Crystal  Functional  Adatom–Hf bond length (shortest) at the lowest-barrier diffusion transition state [Å]  Elevation above the unadsorbed surface's outermost atom at the activated state of the easiest hop [Å]  Adatom spin moment magnitude (Hirshfeld) at the lowest-barrier hopping saddle point [μB]
Ni/Hf(0001) (single adatom)  DFT (PBEsol)  2.42  1.72  0.00